Simulation summary

| Compound | Symmetry | Method | Remark | Highest optical phonon frequency at Γ [1/cm] |
|---|---|---|---|---|
| ZrCuAl | P6$_3$/mmc, #194 | DFT-LDA | without LO-TO splitting | 365 |